DFT results

Crystal & Case & Theory & Remark & Total energy relative to the AbC AbC-stacked bilayer [meV per unit cell] & Interlayer distance between facing atomic planes [Å] & Potential step (top vacuum minus bottom vacuum) [mV] \\
\hline
heterobilayer of HfSSe atop SnS₂ obtained from AbC CaB stacking by shifting the upper layer 7/12 of the cell's long diagonal, Se-Hf-S from the bottom & commensurate cell strained to a common lattice, A/B/C lettering from the lowest plane up, upper case for anions, AbC AbC at a shift of 1/3 & r²SCAN+rVV10 & not checked against measurements & 17.35 & 3.213 & 82.4 \\